Simulation summary

r2SCAN+rVV10 run on methylated amorphous SiO2 (a model of SiOCH), with 2.8 Si-CH3 and 1.4 OH per nm², tris(acetylacetonato)ruthenium adsorbed on a full inhibitor layer of acetic acid (bound by AcOH + OH* → C2H3O2* + H2O; 0.7 per nm²), 1.45 nm² cell (remark: crowded by its periodic images; one patch of a glass that a learned potential made; the slab may have a lower form) finished: closest O···H contact, O of the molecule to H of the surface = 2.41 Å, precursor Ru height relative to the top of the undisturbed layer (highest heavy atom) = 1.4 Å, net charge of the adsorbed molecule by Bader charge analysis = 0.01 e